At the DFT (r2SCAN) level, ordered TlI₀.₅Br₀.₅ (space group I4₁/amd) shows a volume of 40.7 Å³/atom.